Q: What does r2SCAN give for VFe2Cu (I-4m2) (on the lattice of VCuPd2) (remark: doubtful)?
A: The magnetic moment per atom is 0.80 μB per atom.

Task: estimate the PBEsol result for L12 CrCo₃ (remark: doubtful: the cells may be in different spin or electronic states, so their differences needn't come from the stated change).
Answer: magnetic moment per atom 0.07 μB per atom

Q: What does LDA give for VS2 (P63mc)?
A: The magnetic moment per atom is 0.00 μB per atom.

Task: estimate the HSE06 result for NiWO4 (P2/c) (+2% biaxial strain in the (001) plane) (remark: not the ground state).
Answer: magnetic moment per atom 0.33 μB per atom